- tetragonal LaRhSn3 (space group #107): r2SCAN meta-GGA nearest neighbours (Rh–Sn) 2.53 Å, nearest neighbours (La–Sn) 3.45 Å
- tetragonal TiNi12Si3 (space group #123): r2SCAN meta-GGA nearest neighbours (Ni–Ni) 2.44 Å, nearest neighbours (Ni–Si) 2.44 Å, nearest neighbours (Ti–Ni) 2.47 Å
- rhombohedral Y8Ge3AsS4 (space group #166): r2SCAN meta-GGA nearest neighbours (Y–Ge) 2.84 Å, nearest neighbours (Y–As) 2.86 Å, nearest neighbours (Y–S) 2.87 Å
- C9H12BrNO3S (space group P-1): r2SCAN+rVV10 nearest neighbours (C–H) 1.08 Å, nearest neighbours (C–C) 1.33 Å, nearest neighbours (C–O) 1.44 Å, nearest neighbours (O–S) 1.44 Å, nearest neighbours (C–N) 1.47 Å, nearest neighbours (C–Br) 1.97 Å